Simulation summary

aqueous [MoO3(C2H4NO2)(C2H5NO2)]⁻, octahedral, singlet, ligand bound by 1 amine N and 2 carboxyl O, protonated at amine N; ligand, in any protonation state: glycinate / B3LYP-D4/C-PCM with 12 explicit outer waters / mean molybdenum–carboxyl oxygen bond length 2.281 Å / average Mo–N(amine) bond length 2.320 Å / average Mo–O(oxo) bond length 1.747 Å / number of solute–H···OH₂ hydrogen bonds to the outer waters 3 / count of accepted hydrogen bonds from outer-sphere water 8
[MoO2(C2H4NO2)(C2H5NO2)(OH)](aq), octahedral, singlet, ligand bound by 1 amine N and 2 carboxyl O, protonated at amine N; ligand, in any protonation state: glycinate / B3LYP-D4/C-PCM with 12 explicit outer waters / mean molybdenum–carboxyl oxygen bond length 2.181 Å / average Mo–N(amine) bond length 2.338 Å / average Mo–O(oxo) bond length 1.708 Å / mean Mo–O(hydroxo) distance 1.903 Å / number of solute–H···OH₂ hydrogen bonds to the outer waters 3 / count of accepted hydrogen bonds from outer-sphere water 6
[MoO2(C6H4NO2)(OH)(H2O)](aq), octahedral, singlet, ligand bound by 1 carboxyl O and 1 ring N; ligand, in any protonation state: picolinate / B3LYP-D4/C-PCM with 12 explicit outer waters (remark: a structure keeps a stray imaginary mode) / mean molybdenum–carboxyl oxygen bond length 2.063 Å / avg. d(Mo–N_ring) 2.321 Å / average Mo–O(oxo) bond length 1.716 Å / mean Mo–O(hydroxo) distance 1.874 Å / ⟨r(Mo–OH2)⟩ 2.258 Å / number of solute–H···OH₂ hydrogen bonds to the outer waters 3
[MoO3(C6H4NO2)(H2O)]- in aqueous media, octahedral, singlet, ligand bound by 1 carboxyl O and 1 ring N; ligand, in any protonation state: picolinate / B3LYP-D4/C-PCM with 12 explicit outer waters / mean molybdenum–carboxyl oxygen bond length 2.167 Å / avg. d(Mo–N_ring) 2.328 Å / average Mo–O(oxo) bond length 1.745 Å / ⟨r(Mo–OH2)⟩ 2.335 Å / number of solute–H···OH₂ hydrogen bonds to the outer waters 2 / count of accepted hydrogen bonds from outer-sphere water 6
[MoO2(C2H3O3)(OH)(H2O)](aq), octahedral, singlet, ligand bound by 1 alcohol OH and 1 carboxyl O, protonated at coordinated alcohol O; ligand, in any protonation state: glycolate / B3LYP-D4/C-PCM with 12 explicit outer waters / mean molybdenum–carboxyl oxygen bond length 2.043 Å / mean bond length from Mo to the ligand's alcohol OH 2.258 Å / average Mo–O(oxo) bond length 1.716 Å / mean Mo–O(hydroxo) distance 1.870 Å / ⟨r(Mo–OH2)⟩ 2.286 Å / number of solute–H···OH₂ hydrogen bonds to the outer waters 4